Calculated properties

formula & case & method & remark & substitution energy E$_{sub}$ [eV] \\
\hline
β-CNb$_2$ & Nb-site Mg (MgNb), 1/18 substitution & r²SCAN+SOC & doubtful: it includes the strain energy of another functional's geometry & 2.14 \\